DFT results

Within DD-PBE0 on HSE06 geometries, vanadium on the Ga site in zinc-blende GaAs (charge 0, spin 1, about Td symmetry, nucleus: As with 4 Ga at 2.45 to 2.46 Å, 6.18 Å from the atom with the most spin, mean of 12 alike) is found to have a quadrupole coupling eQVzz/h of ⁷⁵As of 1.86 MHz and a net spin on the atom (in its Voronoi cell) of -0.003 electrons.

Cl on the C site next to As on the Si site (ClC–AsSi) in 4H-SiC (4H polytype, charge +1, spin 1/2, on the hexagonal site of C and the hexagonal site of Si, about Cs symmetry, nucleus: As with 3 C at 1.91 Å and 3 Si at 2.51 Å, part of the defect, 4.23 Å from the atom with the most spin) was studied in hybrid DFT (HSE06), where its quadrupole coupling eQVzz/h of ⁷⁵As equals -211 MHz, its field-gradient asymmetry η equals 0.04 and its net spin on the atom (in its Voronoi cell) equals 0.001 electrons.

Within hybrid DFT (HSE06), As on the Ga site (AsGa) in β-Ga2O3 (charge +1, spin 1/2, on the Ga site with 4 O at a mean 1.84 Å, about Cs symmetry, nucleus: As with 4 O at 1.77 to 1.92 Å, part of the defect and with the most spin) (remark: this charge is never the stable one) is found to have a quadrupole coupling eQVzz/h of ⁷⁵As of -45.3 MHz, a field-gradient asymmetry η of 0.70, a net spin on the atom (in its Voronoi cell) of 0.323 electrons, a net s spin on the atom (in its PAW sphere) of 0.191 electrons, a net p spin on the atom (in its PAW sphere) of 0.052 electrons and a net d spin on the atom (in its PAW sphere) of 0.008 electrons.